DD-PBE0 on HSE06 geometries gives a F_i-H_i pair in monoclinic hafnium dioxide (charge -1, spin 1/2, about C1 symmetry, nucleus: Hf with 7 O at 2.04 to 2.25 Å, 3.52 Å from the atom with the most spin) (remark: hardly checked against measurements for such a metal; this charge is never the stable one; the orbital term is left out, and may be large; the isotropic part lacks core polarization) an isotropic hyperfine coupling constant of ¹⁷⁷Hf of 12.1 MHz and a ¹⁷⁷Hf anisotropic hyperfine parameter b (A∥ = a + 2b) of -0.41 MHz.